Compound & Symmetry & System & Method & Volume [Å³/atom] \\
\hline
NbMoS3Se & P3m1 & at 3 GPa & PBE+D3(BJ) & 17.6 \\